Computed values

Task: estimate the DFT-r2SCAN result for Cd3Pt4In (I4/mmm).
Answer: formation enthalpy -0.44 eV/atom

Task: estimate the DFT-r2SCAN result for SnPbSe4O12 (P-1).
Answer: direction-averaged optical dielectric constant 3.695 and directionally averaged long-wavelength refractive index 1.922

Task: estimate the MACE-MPA-0 (machine-learned potential) result for Zr3Pd2Zn (P4mm).
Answer: Voigt–Reuss–Hill shear modulus 37.03 GPa, modulus of elasticity (Hill average) 101.0 GPa, single-crystal elastic constant C11 174.4 GPa, single-crystal elastic constant C12 90.63 GPa, single-crystal elastic constant C13 114.0 GPa and single-crystal elastic constant C33 132.8 GPa

Q: What does r2SCAN+D3(BJ)-ATM give for MgAl2SeS3 (Cm)?
A: The electron band mass is 0.47 m_e.

Task: estimate the TASK result for YScNb2O8 (P2).
Answer: directionally averaged hole effective mass (harmonic mean) 1.937 m_e

Q: What does DFT-r2SCAN give for Zn2ZrO4 (Imma)?
A: The theoretical minimum vertical band gap is 3.155 eV.

Task: estimate the DFT (LDA) result for Al5NP3As (R3m) (lattice parameters set to Ga5NP3As values) (remark: doubtful: the gap is so narrow that the bands may be crossed or inverted).
Answer: theoretical minimum vertical band gap 0.035 eV

Task: estimate the MACE-MPA-0 (machine-learned potential) result for Zr4In2BO (P-3m1).
Answer: Voigt–Reuss–Hill shear modulus 44.04 GPa, modulus of elasticity (Hill average) 117.5 GPa, single-crystal elastic constant C11 162.0 GPa, single-crystal elastic constant C12 94.08 GPa, single-crystal elastic constant C13 92.87 GPa and single-crystal elastic constant C33 182.7 GPa

Q: What does DFT-r2SCAN give for La3SbBiAs (C2/c) (at 1.5 GPa)?
A: The average DOS within approximately ±0.4 eV of the Fermi level is 0.128 states/eV per atom.

Task: estimate the DFT-HSE06 result for CdBi2Te2Se2 (C2).
Answer: cell volume per atom 32.0 Å^3/atom

Q: What does vdW-DF3-opt2 give for PtPd2Mg (P4/mmm)?
A: The cell volume per atom is 15.2 Å^3/atom.

Q: What does PET-OMat-S (machine-learned potential) give for TiVMo2O6 (R3) (biaxial ε∥ = +2.4%, (0001) plane)?
A: The cell volume per atom is 12.0 Å^3/atom.